| Compound | Symmetry | System | Functional | Remark | Result |
|---|---|---|---|---|---|
| monoclinic ZrO2 | P21/c | Ca on Zr's site next to Ta on Zr's site, charge -2, spin 1/2, about C1 symmetry, nucleus: O with 1 Zr at 1.98 Å, 1 Ta at 2.00 Å and 1 Ca at 2.35 Å, 2.0 Å from the atom with the most spin | PBEsol on HSE06 geometries | - | isotropic ¹⁷O hyperfine constant A_iso 4.97 MHz; anisotropic part b of the ¹⁷O hyperfine interaction (A∥ = a_iso + 2b) -1.49 MHz; atomic spin population (Voronoi partitioning) 0.030 electrons |
| monoclinic HfO2 | P21/c | C on O's site next to Ti on Hf's site, charge -1, spin 1/2, on the O site with 4 Hf at a mean 2.20 Å, about C1 symmetry, nucleus: O with 1 Ti at 2.02 Å and 2 Hf at 2.04 to 2.10 Å, 2.73 Å from the atom with the most spin | DFT-HSE06 | this charge is never the stable one | isotropic ¹⁷O hyperfine constant A_iso -6.72 MHz; anisotropic part b of the ¹⁷O hyperfine interaction (A∥ = a_iso + 2b) -2.36 MHz; ¹⁷O quadrupole coupling constant -1.43 MHz; asymmetry parameter of the electric-field-gradient (EFG) tensor 0.29; atomic spin population (Voronoi partitioning) 0.014 electrons; s-orbital spin population in the atom's PAW sphere 0.001 electrons |
| cubic yttrium(III) oxide | Ia-3 | N(O)–Al(Y) complex, charge +2, spin 1/2, on the Y site with 6 O at a mean 2.28 Å, about C1 symmetry, nucleus: O with 3 Y at 2.18 to 2.20 Å, 2.99 Å from the atom with the most spin | DD-PBE0 on HSE06 geometries | - | isotropic ¹⁷O hyperfine constant A_iso -6.53 MHz; anisotropic part b of the ¹⁷O hyperfine interaction (A∥ = a_iso + 2b) -3.43 MHz; ¹⁷O quadrupole coupling constant 0.95 MHz; atomic spin population (Voronoi partitioning) 0.020 electrons |
| rutile germanium oxide | P42/mnm | Ag(Ge) center, charge 0, spin 1/2, about D2h symmetry, nucleus: O with 2 Ge at 1.82 Å and 1 Ag at 2.05 Å, 2.05 Å from the atom with the most spin, mean of 2 alike | DD-PBE0 on HSE06 geometries | - | isotropic ¹⁷O hyperfine constant A_iso -115 MHz; anisotropic part b of the ¹⁷O hyperfine interaction (A∥ = a_iso + 2b) -30.0 MHz; ¹⁷O quadrupole coupling constant 8.55 MHz; atomic spin population (Voronoi partitioning) 0.176 electrons |